Al3PdAg (P3m1) / RPA@r2SCAN / excess enthalpy over a mechanical mixture of P-3m1 Ag2Al3 and P-3m1 Pd2Al3: -39.85 meV/atom